Simulation summary

With HSE06, we obtain for a substitutional C impurity at the Al site in wurtzite AlN [#186] (charge +2, spin 1/2, about Cs symmetry, nucleus: Al with 4 N at 1.86 to 1.88 Å, 1.88 Å from the atom with the most spin, mean of 2 alike) (remark: the isotropic part lacks core polarization) a principal ²⁷Al hyperfine value (smallest in size) of -26.4 MHz, a principal ²⁷Al hyperfine value (middle in size) of -29.8 MHz and a principal ²⁷Al hyperfine value (largest in size) of -30.5 MHz.
Calculations on F on O's site next to interstitial H in alpha-Al2O3 [R-3c] (charge -1, spin 1/2, about C1 symmetry, nucleus: Al with 6 O at 1.79 to 2.00 Å, 3.22 Å from the atom with the most spin) with HSE06 (remark: this charge is never the stable one; the isotropic part lacks core polarization) yield a principal ²⁷Al hyperfine value (smallest in size) of 45.9 MHz, a principal ²⁷Al hyperfine value (middle in size) of 46.1 MHz and a principal ²⁷Al hyperfine value (largest in size) of 52.3 MHz.